Q: What does DD-PBE0 on HSE06 geometries give for the Zr–Y complex (Zr_Hf–Y_Hf) in ferroelectric orthorhombic HfO2 (charge 0, spin 1/2, about C1 symmetry, nucleus: Hf with 7 O at 2.03 to 2.25 Å, 2.25 Å from the atom with the most spin) (remark: the electron may be partly the host's own)?
A: The net spin on the atom (in its Voronoi cell) is -0.005 electrons.

Q: What does r2SCAN on HSE06 geometries give for the Ga–Cl complex (Ga_Si–Cl_C) in 4H-SiC in P6_3mc (4H polytype, charge +1, spin 1/2, on the hexagonal site of C and the hexagonal site of Si, about Cs symmetry, nucleus: C with 4 Si at 1.88 to 1.90 Å, 4.39 Å from the atom with the most spin)?
A: The net spin on the atom (in its Voronoi cell) is 0.017 electrons.